compound & system & method & remark & result \\
\hline
an O vacancy near the interface of Al2O3 on Al0.25Ga0.75N(0001) & 3.9 Å into the amorphous Al2O3 from interface 2, the N face, (000-1), of Al0.25Ga0.75N against Al2O3, at a site bonded to 4 Al & HISS & one site in one model; a metastable level in HSE06; the glass itself may hold the carrier; the same calculation in HSE06 missed its lab check & transition level above valence band of Al0.25Ga0.75N (+1/0) 3.95 eV \\
gaseous CrOF3 & name: trifluorooxochromium & CCSD(T)//ωB97X-D3(BJ) & not checked against measurements; a large triples correction; spin-contaminated & anion vertical detachment energy 4.58 eV \\
clean TiN(100) & ethanethiol adsorbed, 1.16 nm² cell, gas at 10 Pa & transition-state theory on optB88-vdW//r2SCAN+rVV10 & not checked against measurements & log10 of the equilibrium fractional coverage by the intact molecule, ignoring reactions (250 °C) -4.8 \\
AlH$_3$_ads on tungsten (110) & - & detailed balance with unit sticking on rev-vdW-DF2 & this method missed its lab check on binding energies & log10 of the desorption rate constant in s⁻¹ (200 °C) -20.2; log10 of the desorption rate constant in s⁻¹ (300 °C) -14.0; log10 of the desorption rate constant in s⁻¹ (400 °C) -9.6 \\
H_i near the interfaces of the HfO$_2$/SiO$_2$/Si(110) stack & 2.7 Å into the amorphous SiO2 from interface 3, the second interface of SiO2 with HfO2, bonded to 1 O at charge +1, bonded to 1 Hf at charge -1 & TASK & one site in one model; its depth differs with its charge; the same calculation in HSE06 missed its lab check & transition level above valence band of Si (+1/-1) 0.69 eV \\
the 180° domain wall on (10-10) in wurtzite BN & the zigzag inversion boundary IDB* & r2SCAN+rVV10 & not checked against measurements; the path didn't fully converge & barrier for the whole wall to move one step 1618.4 mJ/m²; field that removes the barrier for the whole wall to move at 0 K 64 MV/cm \\
bare anatase TiO$_2$(101) slab & ordered monolayer of the thiol C12H23F3S (R-SH → RS* + H*, R = 12,12,12-trifluorododecyl, H* on a surface anion), 3.88 molecules per nm², 3 per cell & rev-vdW-DF2 & this kind of calculation missed its lab check; protons moved, so the layer isn't quite the equation's product & monolayer thickness (from the uncoated surface's top atom to the molecules', not counting H) 13.5 Å \\
reaction cyclo[CH(Si)CHCHCHCH]* → (Cp)* + Si* on Si-terminated Mo3Si(110) & - & RPBE//rev-vdW-DF2 & - & activation barrier from the adsorbed reactant 0.44 eV \\